{"formula": "neutral Ca atom interacting with a neutral Zr atom in vacuum", "case": "lowest electronic state found, spin-unrestricted", "xc": "scalar-relativistic r2SCAN", "spin-squared expectation value ⟨S²⟩ at 1.2 Å": 6.01, "spin-squared expectation value ⟨S²⟩ at 1.3 Å": 6.01, "spin-squared expectation value ⟨S²⟩ at 1.4 Å": 6.01, "spin-squared expectation value ⟨S²⟩ at 1.5 Å": 6.02, "spin-squared expectation value ⟨S²⟩ at 1.6 Å": 6.02, "spin-squared expectation value ⟨S²⟩ at 1.8 Å": 6.06}
{"formula": "neutral O atom interacting with a neutral Y atom in vacuum", "case": "lowest electronic state found, spin-unrestricted", "xc": "scalar-relativistic r2SCAN", "spin-squared expectation value ⟨S²⟩ at 0.45 Å": 3.76, "spin-squared expectation value ⟨S²⟩ at 0.5 Å": 3.76, "spin-squared expectation value ⟨S²⟩ at 0.6 Å": 3.76, "spin-squared expectation value ⟨S²⟩ at 0.7 Å": 0.77, "spin-squared expectation value ⟨S²⟩ at 0.8 Å": 0.76, "spin-squared expectation value ⟨S²⟩ at 0.9 Å": 0.75}
{"formula": "an isolated pair of neutral Sb and Hf atoms", "case": "lowest electronic state found, spin-unrestricted", "xc": "scalar-relativistic r2SCAN", "spin-squared expectation value ⟨S²⟩ at 0.4 Å": 0.75, "spin-squared expectation value ⟨S²⟩ at 0.45 Å": 0.75, "spin-squared expectation value ⟨S²⟩ at 0.5 Å": 0.76, "spin-squared expectation value ⟨S²⟩ at 0.6 Å": 0.76, "spin-squared expectation value ⟨S²⟩ at 0.7 Å": 0.76, "spin-squared expectation value ⟨S²⟩ at 0.8 Å": 0.76}
{"formula": "neutral P atom interacting with a neutral Ir atom in vacuum", "case": "lowest electronic state found, spin-unrestricted", "xc": "scalar-relativistic r2SCAN", "spin-squared expectation value ⟨S²⟩ at 1.2 Å": 0.00, "spin-squared expectation value ⟨S²⟩ at 1.3 Å": 0.00, "spin-squared expectation value ⟨S²⟩ at 1.4 Å": 0.00, "spin-squared expectation value ⟨S²⟩ at 1.5 Å": 0.00, "spin-squared expectation value ⟨S²⟩ at 1.6 Å": 0.00, "spin-squared expectation value ⟨S²⟩ at 1.8 Å": 0.00}
{"formula": "an isolated pair of neutral Li and Nb atoms", "case": "lowest electronic state found, spin-unrestricted", "xc": "scalar-relativistic r2SCAN", "spin-squared expectation value ⟨S²⟩ at 1.4 Å": 2.01, "spin-squared expectation value ⟨S²⟩ at 1.5 Å": 12, "spin-squared expectation value ⟨S²⟩ at 1.6 Å": 12, "spin-squared expectation value ⟨S²⟩ at 1.8 Å": 12, "spin-squared expectation value ⟨S²⟩ at 2 Å": 12, "spin-squared expectation value ⟨S²⟩ at 2.2 Å": 12}
{"formula": "neutral Mn atom interacting with a neutral As atom in vacuum", "case": "lowest electronic state found, spin-unrestricted", "xc": "scalar-relativistic r2SCAN", "spin-squared expectation value ⟨S²⟩ at 1.2 Å": 2.02, "spin-squared expectation value ⟨S²⟩ at 1.3 Å": 2.02, "spin-squared expectation value ⟨S²⟩ at 1.4 Å": 6.06, "spin-squared expectation value ⟨S²⟩ at 1.5 Å": 6.09, "spin-squared expectation value ⟨S²⟩ at 1.6 Å": 6.16, "spin-squared expectation value ⟨S²⟩ at 1.8 Å": 6.41}
{"formula": "neutral Tc atom interacting with a neutral In atom in vacuum", "case": "lowest electronic state found, spin-unrestricted", "xc": "scalar-relativistic r2SCAN", "spin-squared expectation value ⟨S²⟩ at 2.4 Å": 6.34}
{"formula": "neutral K atom interacting with a neutral W atom in vacuum", "case": "lowest electronic state found, spin-unrestricted", "xc": "scalar-relativistic r2SCAN", "spin-squared expectation value ⟨S²⟩ at 0.7 Å": 0.75, "spin-squared expectation value ⟨S²⟩ at 0.8 Å": 0.75, "spin-squared expectation value ⟨S²⟩ at 0.9 Å": 3.75, "spin-squared expectation value ⟨S²⟩ at 1 Å": 0.76, "spin-squared expectation value ⟨S²⟩ at 1.1 Å": 0.76, "spin-squared expectation value ⟨S²⟩ at 1.2 Å": 3.76}